At the r²SCAN level, Zr2AgB3 in R-3m (plane: (0 0 1), along: 1 0 0) shows a peak shear stress of the perfect crystal on (001) along the a axis of 1.7 GPa and a critical shear strain γ_c at peak stress of 4 %.